DFT results

intermetallic ScRhNiZn (F-43m, No. 216), Ni-site Fe (Fe_Ni), sublattice concentration 1/8; DFT-HSE06; DOS within ~0.4 eV of E_F: 0.235 states/eV per atom
ordered Sn0.1875Si0.3125Ge0.5 (R3m, No. 160), Ge-site Sb (Sb_Ge) (site 5 of 8), sublattice concentration 1/24; DFT-HSE06; DOS within ~0.4 eV of E_F: 0.126 states/eV per atom